| Formula | Space group | System | Method | Remark | Result |
|---|---|---|---|---|---|
| monoclinic MnFeSi2 | No. 4 | neutral H interstitial (H_i), 32-atom simulation cell, with respect to the elemental phases | r²SCAN | - | formation energy 0.7 eV |
| orthorhombic Zn3V2O8 (trizinc divanadate) | No. 64 | Re replacing vanadium (Re_V), substituted fraction x = 1/4 | GGA-PBEsol | - | substitution energy 5.0 eV |
| ScAu8Ag2 | C2/m | (100) surface, 14.3 Å film | HSE06 | doubtful: it includes the strain energy of another functional's geometry | surface energy 0.9 J/m2 |
| hexagonal SrAs2O6 | No. 193 | (10-11)-oriented surface, 7.9 Å thick film | MACE-MPA-0 (machine-learned potential) | - | surface energy 0.7 J/m2 |
| LaAt3 | - | Br replacing At (Br_At) (2-fold site) in a sheet, substituted fraction x = 1/24 | LDA | - | calculated widest gap near the Fermi level 1.855 eV; calculated gap between filled and empty levels 1.855 eV |
| monoclinic InCuGa2O4 | No. 12 | - | LDA | - | density of states within about 0.4 eV of the Fermi level 0.113 states/eV per atom |
| y-YDS | - | H replacing O (H_O) (site 5 of 5), substituted fraction x = 1/28 | HSE06 | - | lattice constant a 5.040 Å; lattice constant b 8.049 Å; lattice constant c 7.347 Å; mean distance from the doped site to its nearest neighbour 1.746 Å; change in volume per atom -0.351 % |
| monoclinic BaCaMg | No. 12 | Zn replacing Mg (Zn_Mg), substituted fraction x = 1/12 | HSE06 | doubtful: the average over energy may be far from the value at the Fermi level itself, and can even change the other way | density of states within about 0.4 eV of the Fermi level 0.988 states/eV per atom |
| tetragonal Ti4TaRu5 | No. 123 | (1 1 0)-oriented surface, 4.3 Å thick film | r2SCAN+SOC | - | surface energy 2.5 J/m2 |
| orthorhombic WRhPt3Ni | No. 63 | (1 1 0)-oriented surface, 8.1 Å thick film | AM05 | - | magnetic moment 0.1 μB/atom |
| Bi3InTe6 | Cmc21 | Cd substituting for Bi (site 1 of 2), 1 in 12 | LDA | - | calculated gap between filled and empty levels 0.000 eV |
| tetragonal V3W3N4 | No. 99 | neutral N vacancy (Vac_N) (site 3 of 4), 40 atoms/cell | LDA | - | density of states within about 0.4 eV of the Fermi level 0.519 states/eV per atom |
| tetragonal BaCaPb | No. 129 | - | SevenNet-0 (machine-learned potential) | doubtful: it relaxed to a cell whose proportions differ from the given one's by over 8% | elastic constant C44 9.80 GPa; Poisson's ratio (Hill average) 0.336; longitudinal speed of sound in a polycrystal 2.680 km/s; transverse speed of sound in a polycrystal 1.331 km/s; elastic Debye temperature 129.6 K |
| orthorhombic Gd2ZrO5 | No. 63 | (0 0 1)-oriented surface, 10.9 Å thick film | HSEsol | - | electron affinity 0.9 eV |
| Hf3IrAu2Al3 | P-62m | (10-10) surface, 5.8 Å film | PET-OMAD-S (machine-learned potential) | - | surface energy 2.0 J/m2 |
| alpha-strontium monouranate | - | (11-20)-oriented surface, 3.9 Å thick film | HISS | - | electron affinity 1.5 eV |
| tetragonal PaCl4 (protactinium(IV) chloride) | No. 141 | (0 0 1)-oriented surface, 11.2 Å thick film | HISS | - | magnetic moment 0.2 μB/atom |
| B1 lead monotelluride | - | Zn replacing Pb (Zn_Pb), substituted fraction x = 1/16 | LDA | doubtful: it includes the strain energy of another functional's geometry | substitution energy 1.2 eV |
| tetragonal Cu3Sn | No. 139 | (1 0 0)-oriented surface, 3.8 Å thick film | GGA-PBEsol | doubtful | density of states within about 0.2 eV of the Fermi level 0.435 states/eV per atom |
| trigonal NiAuAgIn2 | No. 156 | (11-20)-oriented surface, 8.8 Å thick film | GGA-PBEsol | doubtful | density of states within about 0.2 eV of the Fermi level 0.518 states/eV per atom |
| orthorhombic Ni8AgCu4Sn3 | No. 47 | - | vdW-DF3-opt2 | - | density of states within about 0.4 eV of the Fermi level 0.474 states/eV per atom |
| rhombohedral Co5Pd3 | No. 160 | (11-20)-oriented surface, 3.9 Å thick film | r²SCAN | - | mean distance to the nearest neighbour 2.386 Å; distance between the film's outermost nuclei 2.802 Å; shortest distance between two atoms 2.151 Å |
| rhombohedral CsTlO2 | No. 166 | - | MACE-MPA-0+D3(BJ) (machine-learned potential) | - | elastic constant C44 22.49 GPa; Poisson's ratio (Hill average) 0.369; longitudinal speed of sound in a polycrystal 3.506 km/s; transverse speed of sound in a polycrystal 1.599 km/s; elastic Debye temperature 203.0 K |
| tetragonal BaPdTe | No. 109 | - | PET-OMat-S (machine-learned potential) | without LO-TO splitting | highest zone-center phonon 141 cm-1 |